Simulation summary

Crystal & Functional & Remark & Migration energy of the Ta–vacancy pair on Cu sites along [001] [eV] & Migration energy of the Ta–vacancy pair on Cu sites along [1$\bar{2}$0] [eV] \\
\hline
Ta diffusion along the Σ5(210)[001] STGB in fcc Cu & DFT (PBEsol) & the same calculation in r2SCAN missed its lab check; may depend on the cell's width & 1.19 & 1.91 \\